Ga vacancy near the interface of Al2O3 on GaN(0001), 3.4 Å into GaN from interface 1, Ga-face GaN (0001) / Al2O3, 4-fold N coordination
functional: HSE06
remark: one site in one model; a metastable level; the defect moves or rebonds away from this site; includes a wider rearrangement of the stack; not converged with the cell's size; this method missed its lab check
ε(+2/+1) − E_VBM, GaN: 3.05 eV
depth of the (+2/+1) level below the GaN conduction band minimum: 0.16 eV
(+2/+1) charge transition level above the VBM of amorphous Al2O3: 3.44 eV
conduction band minimum of amorphous Al2O3 minus the (+2/+1) charge transition level: 2.00 eV

interstitial H near the interface of pseudomorphic Al0.25Ga0.75N on GaN(0001), 5.0 Å into the Al0.25Ga0.75N from interface 1, the Ga face, (0001), of GaN against Al0.25Ga0.75N, bonded to 1 N at charge +1, bonded to 1 Al + 2 Ga at charge -1
functional: r²SCAN
remark: one site in one model; one charge is only metastable; the same calculation in HSE06 missed its lab check
ε(+1/0) − E_VBM, GaN: 2.86 eV

N-vacancy defect near the interface between SiO2 and GaN(1-100), GaN side of interface 2, depth 4.4 Å, 4 Ga first neighbours
functional: TASK
remark: one site in one model; the same calculation in HSE06 missed its lab check
ε(+1/0) − E_VBM, GaN: 2.58 eV
ε(0/-1) − E_VBM, GaN: 2.72 eV

N dangling bond (backed by two Si and one Ga) near the interface of Si3N4 on the polar faces of GaN, interface 1, GaN (0001) (Ga face)/amorphous Si3N4, d = 1.1 Å into the Si3N4
functional: HSE06
remark: one site in one model; this method missed its lab check
ε(+1/0) − E_VBM, GaN: 1.29 eV
depth of the (+1/0) level below the GaN conduction band minimum: 1.92 eV
(+1/0) charge transition level above the VBM of amorphous Si3N4: 0.80 eV
conduction band minimum of amorphous Si3N4 minus the (+1/0) charge transition level: 3.65 eV
ε(0/-1) − E_VBM, GaN: 1.55 eV
depth of the (0/-1) level below the GaN conduction band minimum: 1.66 eV